DFT results

compound  space group  functional  remark  result
KCr2Te4  P21/m  r²SCAN+rVV10  -  compression modulus 27 GPa
IrSiPo  P21/c  r²SCANh  -  ΔEf -0.5 eV/atom
YAgS2(101) surface  Pnma  r2SCAN  perhaps lowered by a distortion  surface energy σ 0.6 J/m²
Tc3Co  P63/mmc  r2SCAN  the magnetic order is undecided  maximum on-site magnetic moment 0.92 μ_B; spontaneous magnetization 0.13 T; magnitude of the spin polarization at the Fermi level 44 %; energy of the lowest non-ferromagnetic order relative to the ferromagnetic state 1 meV per magnetic atom
CaZn3O4  Pmn21  HSE06  -  atomic volume 13 Å3/atom
SrY4O6(013) surface  Cmcm  r2SCAN  -  surface energy σ 0.9 J/m²
Zr6VBr11  P-1  HSE06  -  theoretical min. direct gap 1.39 eV
Li4Ba6Mg2NF17  P4/mmm  r2SCAN  -  rigidity modulus 49 GPa; Young's modulus 122 GPa
AlGeAsO6  Pmn21  G0W0 with spin-orbit coupling  -  theoretical energy band gap 4.2 eV
L12 Zr3Al  -  RPA on RPBE's orbitals, for r²SCAN's lowest face  -  surface energy in the random phase approximation 1.94 J/m²
Hf2B2O7  P21/m  HSE06  -  atomic volume 10 Å3/atom
Mg2CdTeSe2  Pmn21  r²SCAN+rVV10  -  total magnetic moment per atom 0.0 Bohr magnetons per atom
Mn3N(10-10) surface  P6322  r2SCAN  -  surface energy σ 1.5 J/m²
AuTi15O32  P-1  r2SCAN  -  total magnetic moment per atom 0.0 Bohr magnetons per atom
Ag2BiBrClF3(101) surface  P-1  r2SCAN  perhaps lowered by a distortion  surface energy σ 0.2 J/m²
Ir3PtGaGe3(001) surface  Pm  RPBE  -  ΔE_H (RPBE) -0.51 eV; DFT-RPBE OH adsorption energy -0.22 eV; ΔE_H* − ΔE_OH* from RPBE -0.29 eV
Zr4Mn5Ni3  Amm2  r2SCAN  -  ΔEf -0.2 eV/atom
NaLiZnGa2Te5  P212121  r²SCAN+rVV10  -  total magnetic moment per atom 0.0 Bohr magnetons per atom
Ba3Ir7O18  R-3m  r2SCAN  -  ρ 7.89 g/cc; cohesive energy (E_coh) 5.18 eV/atom; density of states at the Fermi level 0.319 per eV per atom
LiZn4AlSi6S6  Cmc21  HSE06  -  theoretical min. direct gap 1.35 eV
Cs3K9B24O40Br4  Cm  r2SCAN  -  compression modulus 63 GPa
GdIn11Ge6Te35Se  P1  r²SCAN+rVV10  -  atomic volume 36 Å3/atom
ZnAl4SiAs6  I-42d  HSEsol  -  atomic volume 22 Å3/atom
Ga36AsN35  P3m1  r2SCAN  -  ΔEf -0.6 eV/atom
HgSbAs  R3m  r²SCAN+D4  -  ΔEf 0.1 eV/atom
KPtGa6  P4/mmm  r2SCAN  -  rigidity modulus 27 GPa; Young's modulus 71 GPa
PdInSb  P42/mmc  r2SCAN  -  ΔEf -0.4 eV/atom
Ir4Cu2Ga9  R3  r2SCAN  -  ΔEf -0.4 eV/atom
Mg63Zn8SiN48  P3  r2SCAN  -  ΔEf -0.8 eV/atom
ScNbO4  C2/m  r2SCAN  -  rigidity modulus 54 GPa; Young's modulus 147 GPa
Bi9AuNb4W4O36  Pm  r2SCAN  -  rigidity modulus 49 GPa; Young's modulus 120 GPa
CaAl2As2  P63/mmc  r2SCAN  -  theoretical min. direct gap 1.61 eV